Computed values

[PBEsol] NbAs (niobium arsenide) [No. 109], +1.8% [100]/[001] shear strain: elastic strain energy = 1.201 meV per atom, stress in shear = 1.422 GPa
[rVV10] SiSe2 [No. 72], at 8 GPa: calculated smallest direct gap = 1.334 eV